Computed values

Within MACE-MPA-0 (machine-learned potential), tetragonal GdOs2Si2 [I4/mmm, no. 139] is found to have a largest normal-mode wavenumber at the simulation cell's Brillouin-zone center of 378.1 cm^-1.
LaYBi2O4Se2 [Amm2] was studied in MACE-MPA-0 (machine-learned potential), where its largest normal-mode wavenumber at the simulation cell's Brillouin-zone center equals 523.2 cm^-1.
Within r²SCAN+D3(BJ)-ATM, monoclinic Y2Ge2O7 [P2_1/m, no. 11] is found to have a largest normal-mode wavenumber at the simulation cell's Brillouin-zone center of 892.4 cm^-1.
orthorhombic BaCd3O4 [Cmmm, no. 65] was studied in r2SCAN meta-GGA, where its largest normal-mode wavenumber at the simulation cell's Brillouin-zone center equals 537.5 cm^-1.